Calculated properties

the Hf<sub>4</sub>C<sub>2</sub>O(201) surface in C2/m, monoclinic was studied in r2SCAN, where its E<sub>surf</sub> equals 1.91 J/m^2.

Within r2SCAN+rVV10, the (11-20) surface of Ir2SnSb in P-6m2 is found to have an E<sub>surf</sub> of 1.74 J/m^2.

The (221) surface of B2 NiGa in Pm-3m (no spin) was studied in r2SCAN, where its E<sub>surf</sub> equals 1.42 J/m^2.

the ordered In<sub>0.875</sub>Ga<sub>0.125</sub>P(331) surface in F-43m, cubic was studied in r2SCAN+rVV10 (remark: may be polar), where its E<sub>surf</sub> equals 1.04 J/m^2.

the ordered W<sub>0.5</sub>Mo<sub>0.5</sub>(221) surface in Fd-3m, cubic was studied in r2SCAN, where its E<sub>surf</sub> equals 3.47 J/m^2.

Within r2SCAN+U+rVV10, the (10-1) surface of ScMoO2 in C2/c is found to have an E<sub>surf</sub> of 1.14 J/m^2.

The (105) surface of ScZr4N5 in Immm was studied in r2SCAN, where its E<sub>surf</sub> equals 1.57 J/m^2.

Within r2SCAN+rVV10, the (001) surface of InSn2Bi in Pmmn is found to have an E<sub>surf</sub> of 0.52 J/m^2.

the Cs<sub>3</sub>Mo<sub>2</sub>Cl<sub>9</sub>(10-10) surface in P6<sub>3</sub>/mmc, hexagonal was studied in r2SCAN+U+rVV10, where its E<sub>surf</sub> equals 0.18 J/m^2.

the MoAl<sub>31</sub>Bi<sub>16</sub>Sb<sub>16</sub>(101) surface in C2, monoclinic was studied in r2SCAN+rVV10, where its E<sub>surf</sub> equals 0.80 J/m^2.

the K<sub>4</sub>CdAs<sub>2</sub>(10-17) surface in R-3m, rhombohedral was studied in r2SCAN+rVV10, where its E<sub>surf</sub> equals 0.32 J/m^2.

the Sc<sub>5</sub>As<sub>4</sub>Te(10-17) surface in P6<sub>3</sub>/mmc, hexagonal was studied in r2SCAN+rVV10, where its E<sub>surf</sub> equals 1.42 J/m^2.

Within r2SCAN, the HfMoAl(100) surface in Cmcm, orthorhombic is found to have an E<sub>surf</sub> of 2.24 J/m^2.

the V<sub>12</sub>Al<sub>3</sub>C<sub>8</sub>(0001) surface in P6<sub>3</sub>/mcm, hexagonal was studied in PBEsol, where its E<sub>surf</sub> equals 2.53 J/m^2.

Within r2SCAN, the Ba<sub>6</sub>Ru<sub>3</sub>O<sub>14</sub>(0001) surface in P3, trigonal is found to have an E<sub>surf</sub> of 0.44 J/m^2.

the wurtzite-derived orthorhombic ZnSnN<sub>2</sub>(110) surface in Pna2<sub>1</sub>, orthorhombic was studied in r2SCAN (remark: may be polar), where its E<sub>surf</sub> equals 1.60 J/m^2.

the Zr<sub>5</sub>Sb<sub>3</sub>S(21-32) surface in P6<sub>3</sub>/mcm, hexagonal was studied in r2SCAN, where its E<sub>surf</sub> equals 1.17 J/m^2.

the ZnGa<sub>2</sub>SiAs<sub>4</sub>(101) surface in I-42m, tetragonal was studied in r2SCAN, where its E<sub>surf</sub> equals 0.94 J/m^2.

Within r2SCAN, the AuRuTe<sub>4</sub>(001) surface in P2/m, monoclinic is found to have an E<sub>surf</sub> of 0.39 J/m^2.

the SnIrSe(100) surface in P2<sub>1</sub>/c, monoclinic was studied in r2SCAN, where its E<sub>surf</sub> equals 1.07 J/m^2.

The (210) surface of V6GeSi in Pm-3 was studied in PBEsol, where its E<sub>surf</sub> equals 2.64 J/m^2.

The (11-1) surface plane of Pt<sub>8</sub>(SO<sub>4</sub>)<sub>7</sub>(SeO<sub>4</sub>) in C2, monoclinic was studied in r2SCAN (remark: may be polar), where its E<sub>surf</sub> equals 0.74 J/m^2.

Within r2SCAN, the Nb<sub>4</sub>Re(11-26) surface in R-3m, rhombohedral is found to have an E<sub>surf</sub> of 2.85 J/m^2.

the LiGe<sub>3</sub>Te<sub>4</sub>(221) surface in Cmmm, orthorhombic was studied in r2SCAN+rVV10, where its E<sub>surf</sub> equals 0.39 J/m^2.

Within r2SCAN, the Hf<sub>5</sub>Sn<sub>3</sub>(21-30) surface in P6<sub>3</sub>/mcm, hexagonal is found to have an E<sub>surf</sub> of 1.65 J/m^2.

The (010) surface of Hf3Re in Immm was studied in r2SCAN, where its E<sub>surf</sub> equals 2.13 J/m^2.

The (100) facet of double perovskite WCoBa₂O₆ was studied in r2SCAN, where its E<sub>surf</sub> equals 1.18 J/m^2.

the NbCoSi(013) surface in Pnma, orthorhombic (spin polarization neglected) was studied in r2SCAN, where its E<sub>surf</sub> equals 2.84 J/m^2.

the Er<sub>2</sub>Au(102) surface in Pnma, orthorhombic was studied in r2SCAN, where its E<sub>surf</sub> equals 1.30 J/m^2.

the Zr<sub>6</sub>Sb<sub>2</sub>N(120) surface in Amm2, orthorhombic was studied in r2SCAN, where its E<sub>surf</sub> equals 1.21 J/m^2.

Within r2SCAN+rVV10, the Co<sub>2</sub>PtNb<sub>4</sub>Se<sub>12</sub>(20-1) surface in C2/m, monoclinic (spin polarization neglected) is found to have an E<sub>surf</sub> of 0.19 J/m^2.

Within r2SCAN+rVV10, the AgCu<sub>2</sub>SbTe<sub>4</sub>(112) surface in I-42m, tetragonal is found to have an E<sub>surf</sub> of 0.40 J/m^2.